First-principles data

1. 2H-AlN, chromium on the aluminum site (Cr(Al)), charge 0, spin 3/2, about Cs symmetry, nucleus: Al with 4 N at 1.88 to 1.89 Å, 3.05 Å from the atom with the most spin: PBEsol on HSE06 geometries (remark: the isotropic part lacks core polarization) isotropic ²⁷Al hyperfine coupling a 6.32 MHz, axial ²⁷Al hyperfine coupling b (A∥ = a + 2b) 0.77 MHz
2. alpha-Al2O3, lanthanum–zirconium defect pair (La(Al)–Zr(Al)), charge +2, spin 1/2, about C1 symmetry, nucleus: Al with 6 O at 1.77 to 2.24 Å, 2.24 Å from the atom with the most spin: r2SCAN on HSE06 geometries (remark: the isotropic part lacks core polarization) isotropic ²⁷Al hyperfine coupling a -15.3 MHz, axial ²⁷Al hyperfine coupling b (A∥ = a + 2b) 0.35 MHz